Calculated properties

Crystal & System & Functional & Remark & Energy of the crystal that it was cut from relative to the bulk monoclinic (P21/c) phase [meV per cation] \\
\hline
a free-standing (110) film of 8 cation layers cut from tetragonal (P42/nmc) Hf0.5Zr0.5O2 & indexed on a 3.6 × 3.6 × 5.2 Å cell, Hf and Zr in alternate planes, bare & PBEsol on r²SCAN+rVV10 geometries & not checked against measurements & 106.6 \\